Task: estimate the hybrid DFT (HSE06) result for Na2LiRhH6(110) [Fm-3m] (film thickness 5.1 Å).
Answer: surface formation energy 0.50 J m⁻²

Task: estimate the hybrid DFT (HSE06) result for BaCuSn(110) [C2/m] (film thickness 12.4 Å) (remark: doubtful: it includes the strain energy of another functional's geometry).
Answer: surface formation energy 0.74 J m⁻²

Task: estimate the PET-MAD-S 1.6 (machine-learned potential) result for the (001) surface of HfGe [Fm-3m] (16.1 Å film).
Answer: surface formation energy 1.00 J m⁻²

Q: What does SG4 give for the (11-20) surface of Be6NiZn [R-3m] (9.2 Å film) (remark: doubtful: it includes the strain energy of another functional's geometry)?
A: The surface formation energy is 1.96 J m⁻².

Q: What does DFT (r2SCAN) give for ScIn2N3(010) [Immm] (film thickness 9.3 Å)?
A: The surface formation energy is 1.02 J m⁻².

Task: estimate the DFT (LDA) result for Cs2IrClBr5(100) [I4mm] (film thickness 14.7 Å) (remark: doubtful: it includes the strain energy of another functional's geometry).
Answer: surface formation energy 0.19 J m⁻²

Task: estimate the rev-vdW-DF2 result for SrMgPtGa2(100) [Imm2] (film thickness 6.5 Å) (remark: doubtful: it includes the strain energy of another functional's geometry).
Answer: surface formation energy 1.04 J m⁻²

Task: estimate the SevenNet-l3i5 (machine-learned potential) result for LaCo2Zn5(010) [Immm] (film thickness 10.8 Å).
Answer: surface formation energy 0.96 J m⁻²

Q: What does DFT (r2SCAN) give for the (010) surface of Rb3Li2I5 [Immm] (9.1 Å film) (remark: doubtful: the cells may differ in a second way, such as a distortion that only some of them made, so their differences needn't come from the stated change)?
A: The surface formation energy is 0.12 J m⁻².

Q: What does DFT (LDA) give for the (001) facet of bismuth indate (BiInO3) [Pnma] (film thickness 8.4 Å) (remark: doubtful: it includes the strain energy of another functional's geometry)?
A: The surface formation energy is 1.20 J m⁻².

Task: estimate the DFT (PBEsol) result for Au4Si(110) [C222_1] (film thickness 14.0 Å).
Answer: surface formation energy 0.97 J m⁻²

Q: What does DFT (PBEsol) give for VW(111) [Fd-3m] (film thickness 14.1 Å)?
A: The surface formation energy is 3.40 J m⁻².

Q: What does HSE12+SOC give for the (001) surface of Y2PbTe4 [C2/m] (13.6 Å film) (remark: doubtful: it includes the strain energy of another functional's geometry)?
A: The surface formation energy is 0.68 J m⁻².

Task: estimate the hybrid DFT (HSE06) result for Pt5Al(110) [P4/mmm] (film thickness 9.8 Å) (remark: doubtful: it includes the strain energy of another functional's geometry).
Answer: surface formation energy 1.84 J m⁻²

Q: What does r²SCAN+SOC give for W5Ag3(100) [Immm] (film thickness 8.3 Å)?
A: The surface formation energy is 2.61 J m⁻².

Q: What does DFT (PBEsol) give for the (100) surface of RhAg2F8 [C2/m] (9.6 Å film)?
A: The surface formation energy is 0.21 J m⁻².

Task: estimate the DFT (r2SCAN) result for Pt3Ni4(010) [Immm] (film thickness 8.9 Å).
Answer: surface formation energy 2.28 J m⁻²

Q: What does r²SCAN+SOC give for BaMgAu2Zn(100) [I-4m2] (film thickness 8.7 Å) (remark: doubtful: it includes the strain energy of another functional's geometry)?
A: The surface formation energy is 0.81 J m⁻².

Task: estimate the DFT (r2SCAN) result for Ta6Nb(100) [C2/m] (film thickness 10.3 Å).
Answer: surface formation energy 2.74 J m⁻²

Q: What does PBEsol+U give for the (100) surface of BeZn4S5 [I-4m2] (7.4 Å film) (remark: doubtful: it includes the strain energy of another functional's geometry)?
A: The surface formation energy is 0.58 J m⁻².

Task: estimate the HISS result for FeCo2Ni(110) [P4mm] (film thickness 3.5 Å) (remark: doubtful: it includes the strain energy of another functional's geometry).
Answer: surface formation energy 1.57 J m⁻²

Task: estimate the DFT (r2SCAN) result for ordered CdSe0.2Te0.8(100) [I-4m2] (film thickness 9.1 Å).
Answer: surface formation energy 0.27 J m⁻²

Q: What does hybrid DFT (HSE06) give for Fe3Co2Ni(110) [P4mm] (film thickness 6.9 Å) (remark: doubtful: it includes the strain energy of another functional's geometry)?
A: The surface formation energy is 1.76 J m⁻².

Q: What does DFT (r2SCAN) give for the (100) surface of Ba2CoB2O6 [C2/m] (12.5 Å film) (remark: not the ground state)?
A: The surface formation energy is 0.75 J m⁻².

Q: What does hybrid DFT (HSE06) give for the (100) surface of Ta5Mo2 [I4/mmm] (6.4 Å film) (remark: doubtful: it includes the strain energy of another functional's geometry)?
A: The surface formation energy is 3.19 J m⁻².

Task: estimate the hybrid DFT (HSE06) result for SrIn5(10-10) [P6/mmm] (film thickness 9.0 Å) (remark: doubtful: it includes the strain energy of another functional's geometry).
Answer: surface formation energy 0.56 J m⁻²

Task: estimate the HSE03 result for the (10-10) surface of Y3Cu2In3 [P-62m] (6.5 Å film) (remark: doubtful: it includes the strain energy of another functional's geometry).
Answer: surface formation energy 1.34 J m⁻²

Q: What does hybrid DFT (HSE06) give for CoPd4Al5(101) [P4/mmm] (film thickness 8.7 Å) (remark: doubtful: it includes the strain energy of another functional's geometry)?
A: The surface formation energy is 1.96 J m⁻².

Task: estimate the MACE-MPA-0 (machine-learned potential) result for the (100) surface of YPd3Au4 [I4/mmm] (10.2 Å film).
Answer: surface formation energy 1.08 J m⁻²

Task: estimate the DFT (PBEsol) result for Cu2SiS3(110) [Cmc2_1] (film thickness 10.9 Å).
Answer: surface formation energy 0.45 J m⁻²

Q: What does r²SCAN+SOC give for the (111) surface of Ca8Rh [Fm-3m] (12.7 Å film)?
A: The surface formation energy is 0.43 J m⁻².

Task: estimate the DFT (LDA) result for the (100) surface of AuAg4In [Cmmm] (8.2 Å film) (remark: doubtful: it includes the strain energy of another functional's geometry).
Answer: surface formation energy 1.41 J m⁻²